Simulation summary

Q: What does Meep, on r²SCAN+rVV10 give for RhCdBi (F-43m) (gap: HSE06, wavelength: 230, period: 93, width: 28, height: 139)?
A: The wire-grid extinction ratio at 230 nm is 31.4 dB and the wire-grid transmittance at 230 nm is 44 %.